Calculated properties

Formula & Functional & Remark & Thermochemical threshold Eth(0 K) [eV] \\
\hline
OH⁻ formation from gaseous Nb(OH)₂ by electron-induced ion-pair dissociation, leaving Nb(OH)⁺ & PBE0-D3(BJ)//ωB97X-D3(BJ) & not checked against measurements & 10.39 \\
gas-phase dissociative ionization e⁻ + Ge(OH)(OiPr) → Ge(OH)⁺ + OiPr + 2 e⁻ & PBE0-D3(BJ)//ωB97X-D3(BJ) & not checked against measurements & 10.81 \\
gas-phase dissociative ionization e⁻ + SiF(OMe)3 → Si(OMe)3 + F⁺ + 2 e⁻ & r²SCAN-D4//ωB97X-D3(BJ) & not checked against measurements & 24.40 \\
the gas-phase dissociative electron attachment e⁻ + NbOF3 → NbOF2⁻ + F & PBE0-D3(BJ)//ωB97X-D3(BJ) & not checked against measurements & 4.68 \\
PF₃⁻ + Fe(PF₃)₂ fragmentation channel in DEA to gaseous Fe(PF₃)₃ & r²SCAN-D4//ωB97X-D3(BJ) & not checked against measurements & 2.01 \\
gas-phase dissociative electron attachment e⁻ + GeMe2(tBu) → GeMe2⁻ + tBu & PBE0-D3(BJ)//ωB97X-D3(BJ) & not checked against measurements & 1.11 \\
appearance of F⁺ from gaseous SiF(NH₂) under electron impact (co-products: Si(NH₂) + 2 e⁻) & ωB97M-V//ωB97X-D3(BJ) & not checked against measurements & 23.82 \\
appearance of H⁺ from gaseous AlH₂(SH) under electron impact (co-products: AlH(SH) + 2 e⁻) & B2GP-PLYP-D3(BJ)//ωB97X-D3(BJ) & not checked against measurements & 17.05 \\
gas-phase dissociative ionization e⁻ + Zr(vinyl)4 → Zr(vinyl)3 + C2H3⁺ + 2 e⁻ & PBE0-D3(BJ)//ωB97X-D3(BJ) & not checked against measurements & 11.80 \\
I atom elimination from SiOI upon gas-phase electron capture to leave the SiO⁻ anion & PBE0-D3(BJ)//ωB97X-D3(BJ) & not checked against measurements & 0.57 \\
gas-phase dissociative ionization e⁻ + RuMeF2 → RuMeF + F⁺ + 2 e⁻ & B2GP-PLYP-D3(BJ)//ωB97X-D3(BJ) & not checked against measurements & 22.05 \\
dipolar dissociation (DD) channel e⁻ + SiF₂(OH) → F⁻ + [SiF(OH)]⁺ + e⁻ (gas phase) & r²SCAN-D4//ωB97X-D3(BJ) & not checked against measurements & 11.08 \\
the gas-phase dissociative ionization e⁻ + SnMe3(NEt2) → SnMe2(NEt2) + CH3⁺ + 2 e⁻ & ωB97M-V//ωB97X-D3(BJ) & not checked against measurements & 12.60 \\
the gas-phase dissociative electron attachment e⁻ + MoO2Cl(OEt) → MoO2Cl⁻ + OEt & B2GP-PLYP-D3(BJ)//ωB97X-D3(BJ) & not checked against measurements; a ground state's spin is unsure; a structure keeps a stray imaginary mode & 2.11 \\
the gas-phase dissociative ionization e⁻ + SnH2(NHMe2) → SnH2⁺ (as loosely held pieces) + HNMe2 + 2 e⁻ & ωB97M-V//ωB97X-D3(BJ) & not checked against measurements & 8.74 \\
Br atom elimination from SnH₃Br upon gas-phase electron capture to leave the SnH₃⁻ anion & r²SCAN-D4//ωB97X-D3(BJ) & not checked against measurements & 1.54 \\